r2SCAN run on rhombohedral UZrN2 (space group R-3m) finished: bulk resistivity times mean free path, ρ0λ = 14.9 10⁻¹⁶ Ω m², resistivity times electron mean free path along the axis where the product is smallest = 14.9 10⁻¹⁶ Ω m², (ρλ)_max (worst axis) = 14.9 10⁻¹⁶ Ω m², transport spin polarization (negative if minority spins dominate) = -2 %
vdW-DF-cx run on cubic PbTiO3 (space group Pm-3m) finished: enthalpy of formation = -2.43 eV atom⁻¹ [lab value: PbTiO3 (tetragonal, P4mm): formation enthalpy = -1145.2 kJ/mol (298 K)]
RPBE run on BaCu2BiSb (space group P4/nmm), (112) surface (remark: on (112), next to Cu) finished: activation barrier Ea for dissociating gaseous H2 on the surface, calculated with the RPBE functional = 0.82 eV, H2 dissociation TS energy (RPBE) = 0.82 eV
r2SCAN run on orthorhombic HfZr23N12 (space group Pmm2) finished: shear modulus = 79 GPa, Young's modulus E = 207 GPa